Computed values

[DFT (r2SCAN)] RuZn16Sn15As24N8 (P1, #1), (110) surface (remark: perhaps lowered by a distortion): surface formation energy = 0.8 J m⁻²
[r2SCAN+rVV10] NaSr2Ta3O9 (P-3m1, #164): net magnetization = 0.0 μB per atom
[DFT (r2SCAN)] MgNb2Ru3 (P4/mmm, #123): shear modulus of elasticity = 97 GPa, Young's modulus = 247 GPa
[RPBE] Mn3GaVSe8 (R3m, #160), (01-12) surface: DFT-RPBE adsorption energy E_ads of C = 3.75 eV
[HSEsol] CaMg12Cd3Te16 (I-43m, #217): computed E_g^SOC = 2.61 eV, calculated density = 4.16 g/cm^3, energy relative to the most stable decomposition products = 26 meV per atom
[DFT (r2SCAN)] ordered CdSnAs1.5P0.5 (C2, #5), (30-1) surface: surface formation energy = 0.6 J m⁻²
[DFT (r2SCAN)] Ca3Ga2N4 (C2/c, #15): atomic volume = 14 Å^3/atom
[HSEsol] Ag24FeSb7O32 (P1): atomic volume = 13 Å^3/atom